Computed values

* zinc-blende InP in F-43m, C on P's site next to P on In's site, charge +1, atom: P with 1 C at 1.78 Å and 3 P at 2.30 Å, part of the defect: PBEsol ΔSCF on r²SCAN geometries (remark: such values missed their lab check, which had only other elements; one k-point can split like atoms by about 0.3 eV) core-level P 2p binding-energy shift (relative to the perfect crystal) 3.05 eV
* MoCl5 adsorbed on an amorphous HfO2 surface carrying 6.7 F per nm², molecular adsorption, coverage 0.84 nm⁻²: RPBE-D3//r²SCAN+rVV10 (remark: not checked against measurements; partly dissociated, with a bond stretched by over 18%; one small patch, and a learned potential made the glass; the surface is metastable, as it has a lower form; a bond of the surface opens) adsorption energy (negative if bound) -1.23 eV
* amorphous phase of In-Ga-Zn-O with 2:1:3 cation stoichiometry, Ga atom (bonded to 4 O at 1.80 to 1.89 Å), sample 6, generated by quenching, no defect introduced: r2SCAN meta-GGA (remark: such values missed their lab check; a learned potential made the glass) quadrupole coupling C_Q of ⁷¹Ga 17.1 MHz, field-gradient asymmetry η 0.76
* Ga on Si's site near the interface of Si3N4 on the polar faces of GaN, 0.8 Å into the amorphous Si3N4 from interface 2, the N face, (000-1), of GaN against Si3N4, at a site bonded to 4 N: HSE06 hybrid DFT (remark: one site in one model; the glass itself may hold the carrier; this method missed its lab check) transition level above valence band of GaN (0/-1) 0.81 eV, transition level below conduction band of GaN (0/-1) 2.40 eV, transition level above valence band of amorphous Si3N4 (0/-1) 0.50 eV, transition level below conduction band of amorphous Si3N4 (0/-1) 3.94 eV
* zinc-blende GaAs in F-43m, interstitial Ti, charge +2, spin 1, about C3v symmetry, nucleus: Ga with 4 As at 2.36 to 2.53 Å and 1 Ti at 2.71 Å, 2.71 Å from the atom with the most spin: DD-PBE0 on HSE06 geometries net spin on the atom (in its Voronoi cell) 0.024 electrons
* amorphous InGaZnO4 (cooled at 3 K/ps), O atom (bonded to 1 In, 1 Ga and 2 Zn at 1.87 to 2.18 Å), defect-free, quenched sample 6: HSE06 on r²SCAN geometries (remark: such values missed their lab check; a learned potential made the glass) quadrupole coupling C_Q of ¹⁷O -2.37 MHz
* wurtzite GaN in P63mc, Rh in an interstitial position, charge +2, spin 1/2, about Cs symmetry, nucleus: Ga with 4 N at 1.94 Å, 4.19 Å from the atom with the most spin: PBEsol on HSE06 geometries (remark: the isotropic part lacks core polarization) isotropic ⁶⁹Ga hyperfine coupling a 191 MHz, axial ⁶⁹Ga hyperfine coupling b (A∥ = a + 2b) 14.1 MHz
* O vacancy with 2 added H atoms near the amorphous Al2O3/amorphous SiO2 interface, in the amorphous SiO2, 0.5 Å away from interface 1: HSE06 hybrid DFT (remark: one site in one model) net spin moment (charge state +2) 0.00 μB